Simulation summary

Within DFT-LDA, ordered K0.5Na0.5LiTe (Pccm, No. 49) (superlattice with a 2 + 2 repeat) is found to have a calculated bandgap energy of 2.2 eV.

ordered Sn0.5Ge0.5SSe (P3m1, No. 156) (superlattice with a 1 + 1 repeat) was studied in r²SCAN+D3(BJ), where its calculated bandgap energy equals 0.3 eV.

Within DFT-LDA, NbMoSSeTe2 (P3m1, No. 156) (superlattice with a 1 + 1 repeat) is found to have a calculated bandgap energy of 0.0 eV.

Within HSE06@PBE, AlGaN2 (P3m1) (4 + 4 superlattice) is found to have a calculated bandgap energy of 3.5 eV.

Within GW (G0W0@PBEsol), cubic CsPbF3 (Pm-3m) is found to have a calculated bandgap energy of 4.4 eV.

ordered Mg0.5Cd0.25Zn0.25S (C2/m, No. 12) was studied in HSE06 hybrid DFT, where its calculated bandgap energy equals 2.3 eV.

Co2AuZn (C2/m, No. 12) was studied in WC, where its calculated bandgap energy equals 0.0 eV.

ZnPb4 (Ccce, No. 68) was studied in LAK, where its calculated bandgap energy equals 0.0 eV.

Within GGA-PBEsol, ordered InAl0.5Ga0.5O3 (P-6m2, No. 187) (superlattice with a 1 + 1 repeat) is found to have a calculated bandgap energy of 1.8 eV.

Within GGA-PBEsol, Ru2RhNiAl4 (Pmm2, No. 25) is found to have a calculated bandgap energy of 0.0 eV.

MoGeSi (Cmmm, No. 65) was studied in WC, where its calculated bandgap energy equals 0.0 eV.

CuAu-I Ga0.5Al0.5As was studied in HSE06@PBE, where its calculated bandgap energy equals 1.8 eV.